Co (space group Fm-3m), (001) surface, 15.8 Å film by WC -> magnetic moment per atom 1.69 μ_B/atom